Calculated properties

| Formula | Symmetry | Case | Functional | Remark | Fermi-contact hyperfine coupling a for silicon-29 [MHz] | ²⁹Si anisotropic hyperfine parameter b (with A∥ = a + 2b) [MHz] |
|---|---|---|---|---|---|---|
| 4H-SiC | No. 186 | scandium–oxygen complex (Sc_Si–Oᵢ), 4H polytype, charge 0, spin 1/2, on the quasi-cubic site of Si, about Cs symmetry, nucleus: Si with 1 O at 1.66 Å and 3 C at 1.84 to 1.86 Å, 2.66 Å from the atom with the most spin | HSE06 hybrid DFT | the isotropic part lacks core polarization | -34.8 | -4.51 |
| diamond cubic Si | - | bismuth–vacancy complex (Bi_Si–V_Si), charge 0, spin 1/2, about Cs symmetry, nucleus: Si with 3 Si at 2.34 to 2.35 Å and 1 Bi at 2.71 Å, 4.52 Å from the atom with the most spin, mean of 2 alike | DD-PBE0 on HSE06 geometries | the ground state is unsure; may be spin-contaminated; the isotropic part lacks core polarization | -34.6 | -9.52 |